First-principles data

According to DFT-LDA, Bi3SnIn2Au4Sb2 [I-42m] (remark: doubtful: it includes the strain energy of another functional's geometry) has an energy of mixing from Au2InSn2Sb and Au2InBi2Sb in the P-4m2 structure of -1.983 meV/atom.